When the strontium thorium hafnium nitride Sr₃ThHf₂N₆ (#12) is calculated with DFT (r2SCAN), the net magnetic moment is 0.00 μB per atom.
When CuCd2AlTe4 (I-4) is calculated with r²SCAN+rVV10, the volume is 30.5 Å³ per atom.
We ran DFT (r2SCAN) on Ba₂Y₂Sc₆In₄O₃ (#107) and found that its volume is 23.0 Å³ per atom.
When ordered Sn₀.₂₅Ge₀.₅Si₀.₂₅ (#7) is calculated with DFT (r2SCAN), the formation energy is 0.04 eV per atom.
When rhombohedral zinc germanate is calculated with DFT (r2SCAN), the hole self-trapping energy is 0.52 eV and the depth of the self-trapped hole's level is 1.45 eV.
When double perovskite La₂MgGeO₆ is calculated with hybrid DFT (HSE06), the theoretical least direct gap is 6.11 eV and the theoretical band gap with spin-orbit coupling is 5.99 eV.
When the magnesium molybdenum nitride MgMoN₂ (#160) is calculated with DFT (r2SCAN), the bulk modulus is 263 GPa.
When a neutral O vacancy in CuV2O5 (P1) is calculated with DFT (r2SCAN), the energy of a vacancy of the most electronegative element is 3.40 eV and the change of the net moment by a vacancy is 2 μB.
When interstitial Na in sodium metasilicate (#36) is calculated with DFT (r2SCAN), the binding energy of one added Na atom is -2.65 eV, the voltage for one added Na atom is -2.65 V, the volume that one added Na atom takes up is 21.0 Å³ and the change of the cell's net moment with one Na atom added is 0.00 μB.
When a neutral O vacancy in PbBe4HfO7 (P63mc) (O-rich) is calculated with DFT (r2SCAN), the formation energy is 6.74 eV.
We ran RPBE on the (101) surface of NiIn3 (P42/mnm) (remark: on (101), O next to In, H to Ni) and found that its barrier to splitting gaseous H2O in RPBE is 0.78 eV, its transition-state energy for splitting H2O in RPBE is 0.78 eV and its energy of H2O's fragments side by side in RPBE is 0.22 eV.
We ran r²SCAN+U on the (100) surface plane of WBO₄ (#141) and found that its surface energy is 1.14 J/m².